DFT results

Q: What does r2SCAN meta-GGA give for Ti2NiPd in Pmm2?
A: The average QTAIM charge of Ti is 1.29 e, the average QTAIM charge of Ni is -1.13 e and the average QTAIM charge of Pd is -1.45 e.